Computed values

According to rev-vdW-DF2, InSbS4 [P2/m] has a magnetic moment per atom of 0.00 μB per atom.

According to r2SCAN, Ti3SnO8 [Immm] has a lightest principal electron mass of 0.73 m_e, a heaviest principal electron mass of 5.96 m_e, a splitting between the lowest and next conduction bands at the conduction band minimum of 0.57 eV, a minimum energy separation to the next conduction band for states near the CBM of 0.15 eV, a magnitude of the exchange splitting of the conduction band edge of 0.00 eV and a smallest principal effective mass of holes of 1.63 m_e.

At the r2SCAN level, Pd6ZnBi [P4/mmm] shows an E_f of -0.29 eV atom⁻¹.

According to PBEsol, an YPd2Si2(116) slab [I4/mmm] has a surface formation energy of 1.62 J/m^2.